DFT results

formula; space group; theory; calculated energy band gap [eV]
HfLuN3Zn; R3m, #160; r2SCAN+rVV10; 1.70